Simulation summary

Crystal & Symmetry & System & Method & Remark & Theoretical band gap [eV] & observed \\
\hline
C$_6$H$_8$N$_2$O$_2$Se & #14 & - & HSE06+D3(BJ) & - & 3.9 & - \\
HfTiSe$_4$ & #2 & - & HSE06+D3(BJ) & doubtful: the cells may differ in a second way, such as a distortion that only some of them made, so their differences needn't come from the stated change & 0.5 & - \\
indium(II) selenide (InSe) & #12 & uniaxially strained by +2% along [100] & HISS & - & 2.1 & unstrained InSe (ε and β): band gap = 1.25 eV (298 K, direct, approximate) \\
C3H5N9 & P-1 & +1% biaxial strain in the (001) plane & HSE06+D3 & - & 4.7 & - \\
Ag$_2$CdPbS$_3$Te & #8 & - & DFT-HSE06 & doubtful & 0.2 & - \\
MnIrZn4 & Immm & - & DFT-HSE06 & not the ground state & 0.0 & - \\
lead monosulfide (PbS) & #38 & ε$_{biax}$ = +1.5% in the (001) plane & sX-LDA & - & 0.4 & unstrained PbS (phase not stated): band gap = 0.41 eV (direct, bulk) \\
Cu$_5$Ge & #155 & - & DFT-HSE06 & - & 0.0 & - \\
Pb$_6$S$_2$SeTe$_3$ & #12 & - & DFT-HSE06 & - & 1.0 & - \\
AuGaTe$_2$ & #122 & - & DFT-PBEsol & - & 0.0 & - \\
HfAl$_2$F$_8$ & #12 & +2% biaxial strain in (010), no Poisson relaxation & GLLB-SC & - & 4.9 & - \\
NaRa$_2$ReO$_6$ & #225 & - & DFT-HSE06 & - & 3.2 & - \\